DFT results

| Crystal | Space group | System | Method | Cell volume per atom [Å³ per atom] |
|---|---|---|---|---|
| orthorhombic In1 Li1 Ni1 Zr2 | Cmmm | under biaxial strain of +1% in the (001) plane | LAK | 19.3 |
| orthorhombic Hf1 Mo1 N2 | Pmmn | - | GGA-PBEsol | 10.5 |